Calculated properties

PBE0-D3(BJ) on r²SCAN+rVV10 geometries run on amorphous SiO2 of ordinary density, built by bond switching, reaction Si-O + HBr → Si-Br + H-O of one molecule with one Si-O bond, at the bond with the lowest transition state found (remark: barely checked against measurements; the glass is a bond-switching model; probably about 0.2 eV too low, to judge by coupled cluster on molecules; the attacked bond doesn't fully break) finished: E_a (from the molecule's lowest state next to the bond) = 0.45 eV
ωB97M-V//r²SCAN+rVV10 with a CCSD(T) cluster correction run on β-Si₃N₄(0001) with surface densities of 6.0 NH₂/nm² and 6.0 NH/nm², etch step (*N)2(*NH)Si(NH2) + HF(g) + H2O(g) → (*N)(*NH)SiF(NH2) + *NH + H2O(g) (HF breaking the Si-N back bond (to *N), with H2O as the proton's relay), cell area 1.50 nm² (remark: r2SCAN+rVV10 missed its lab check on barriers) finished: E_a from the adsorbed state = 2.39 eV, E_TS − E_separated reactants = 1.11 eV, backward barrier from the adsorbed product state = 0.92 eV
HSE06-D3(BJ)//r²SCAN+rVV10 run on slab of Ge(110) whose top-layer atoms are each capped with one H, etch step (*Ge)(*GeH)2GeH + CF2(g) → (*Ge)(*GeH)GeH-CF2-*GeH (CF2 inserting into the Ge-Ge chain bond), in-plane cell area of 1.36 nm² (remark: r2SCAN+rVV10 missed its lab check on barriers; a barrierless path may exist) finished: E_a (from the adsorbed state) = 0.84 eV, energy of the transition state with respect to the infinitely separated reactants = 0.69 eV, reverse barrier height = 1.91 eV, overall forward barrier (maximum energy rise between any two states in reaction order) = 0.84 eV
HSE06-D3(BJ)//r²SCAN+rVV10 run on otherwise clean AlAs(110), reaction AsH3(g) + Cl* → AsH2* + HCl(g) (exchange with a surface group; the molecule's H atom bonds to the surface group's Cl atom, and the rest of the molecule stays on the surface) at a surface Al atom, a neighbouring As bears H, 1.36 nm² cell (remark: not checked against measurements; the barrier may be largely the molecule's release from another site; the saddle may be that of another motion) finished: activation energy E_a measured from the adsorbed state = 1.89 eV, barrier height measured from the separated reactants = 0.65 eV, backward activation energy from the adsorbed product complex = 0.09 eV, overall barrier height including desorption, max(E_j − E_i) over all states i and later states j = 2.40 eV
HSE06-D3(BJ)//r²SCAN+rVV10 run on slab of Si(110) whose top-layer atoms are each capped with one H, etch step (*Si)(*SiH)2Si(OCH3) + HF(g) → (*Si)(*SiH)SiF(OCH3) + *SiH2 (HF breaking the Si-Si chain bond), in-plane cell area of 1.25 nm² (remark: r2SCAN+rVV10 missed its lab check on barriers) finished: E_a (from the adsorbed state) = 1.99 eV, energy of the transition state with respect to the infinitely separated reactants = 1.68 eV, reverse barrier height = 1.78 eV
ωB97M-V//r²SCAN+rVV10 run on bare anatase TiO2(001), etch step CH3Cl(g) → CH3 (on 1 O) + Cl (on 1 Ti), with the surface's Ti-O parted (CH3Cl breaking its C-Cl bond), 1.28 nm² cell (remark: not checked against measurements; the surface is metastable, as it has a lower form) finished: E_a from the adsorbed state = 0.99 eV, E_TS − E_separated reactants = 0.40 eV, activation energy of the reverse reaction = 1.85 eV
r²SCAN+rVV10 run on hydroxylated α-Al2O3(0001), with 15.3 bridging OH per nm², reaction O-AlMe(OiPr)* + H2O2 → O-Al(OMe)(OiPr)* + H2O (oxidant's insertion; following O-H* + AlMe2(OiPr) → O-AlMe(OiPr)* + CH4; the grafted Al is bonded to one O and one OH of the surface), 1.37 nm² cell (remark: not checked against measurements) finished: E_a from the adsorbed state = 0.53 eV, E_TS − E(separated reactants) = -0.49 eV, backward barrier from the adsorbed products = 4.23 eV, energetic span δE, max(E_j − E_i) with state j after state i, desorption included = 0.74 eV